First-principles data

vdW-DF-C09 run on Hf3MoW2N6 in P-62m finished: density of states within about 0.4 eV of the Fermi level = 0.378 states/eV per atom
SevenNet-l3i5 (machine-learned potential) run on (100) Mn2AlB2 MAB phase surface, film thickness 10.1 Å finished: surface energy = 2.66 J/m2
BLYP run on HfTiN in Pmn21, (100) surface, 6.3 Å film finished: work function = 2.39 eV
r²SCAN run on AuO2, (001) surface slab, thickness t ≈ 7 Å finished: work function = 6.62 eV
PBEsol+D3(BJ) run on Mg6SeTe5 in Cm (remark: doubtful: it includes the strain energy of another functional's geometry) finished: formation energy = -0.81 eV/atom
rev-vdW-DF2 run on HfZr2TiSe8 in P2/m, sheet, 2 layers (remark: doubtful: the gap is so narrow that the bands may be crossed or inverted) finished: computed smallest direct gap = 0.051 eV
AM05 run on Ba2FeTaO6 in P4/mmm, no. 123 finished: largest spin moment on one atom = 3.509 μB
DFT-LDA run on 3R-NbSe2 in R3m, sheet, 1 layer finished: density of states within about 0.2 eV of the Fermi level = 0.868 states/eV per atom